Computed values

r2SCAN meta-GGA predicts that 6H-Ba₃YIr₂O₉ has a pressure coefficient of the highest-frequency mode of 8.3 cm-1/GPa, a mode Grüneisen parameter of the highest-frequency phonon of 1.40, a minimum of −∂ln ωi/∂ln V over modes with ωi ≥ 50 cm-1 of 0.32 and a bulk modulus (K) of 133 GPa. r2SCAN meta-GGA gives CuAl2-type Zr₂Rh a pressure coefficient of the highest-frequency mode of 2.7 cm-1/GPa, a mode Grüneisen parameter of the highest-frequency phonon of 1.57 and a bulk modulus (K) of 116 GPa.